DFT results

compound & system & theory & remark & change in E_ads with respect to the pristine surface (positive = less strongly bound) [eV] \\
\hline
Al(CH3)3 adsorbed on Mo(110) precovered with 2.3 acac per nm² & 1.75 nm² cell, acac: acetylacetonate & r2SCAN+rVV10//rev-vdW-DF2 & the same calculation in rev-vdW-DF2 missed its lab check on clean surfaces; an adsorbed state may be short-lived; the layer has a lower arrangement that the search missed; the clean surface's cell may differ in width & 0.63 \\
AlCl2 on the (111) surface of rhodium precovered with 9.9 AlCl species per nm² & surface cell area 1.01 nm² & optB88-vdW//rev-vdW-DF2 & the same calculation in rev-vdW-DF2 missed its lab check on clean surfaces; an adsorbed state may be short-lived; it binds differently on the clean surface & 1.44 \\
HCHO on the Ru(0001) surface at a hexafluoroacetylacetonate precoverage of 1.3 nm⁻² & 1.59 nm² cell, hfac: hexafluoroacetylacetonate & rev-vdW-DF2 & this method missed its lab check on clean surfaces; the clean surface's cell may differ in width & -0.05 \\
C2H4 on the (211) surface of iridium precovered with 4.4 CO species per nm² & surface cell area 1.82 nm² & r2SCAN+rVV10//rev-vdW-DF2 & the same calculation in rev-vdW-DF2 missed its lab check on clean surfaces; the clean surface's cell may differ in width & 0.27 \\